First-principles data

[HSE06] C in Fd-3m, interstitial C next to interstitial C, charge -1, spin 1/2, about C1 symmetry, nucleus: C with 4 C at 1.50 to 1.55 Å, 2.54 Å from the atom with the most spin: ¹³C hyperfine A-tensor eigenvalue closest to zero = 25.6 MHz, ¹³C hyperfine principal value A2 (intermediate in magnitude) = 27.8 MHz, ¹³C hyperfine principal value Azz (largest in magnitude) = 34.5 MHz, core spin-polarisation contribution to the ¹³C Fermi contact term = -2.28 MHz